Simulation summary

- orthorhombic PtCu2P2 [Cmcm, No. 63], non-spin-polarized: r2SCAN+rVV10 density 6.38 g/cm³, cohesive energy 4.11 eV/atom, states at Fermi level 0.37 per eV per atom